{"compound": "GeSe2", "space_group": "P63mc", "method": "vdW-DF-cx", "lowest Γ-point phonon frequency excluding acoustic modes (imaginary reported as negative) [cm^-1]": 28.83}
{"compound": "rhombohedral In7P4Sb3", "space_group": "R3m, No. 160", "method": "PBEsol", "lowest Γ-point phonon frequency excluding acoustic modes (imaginary reported as negative) [cm^-1]": 22.11}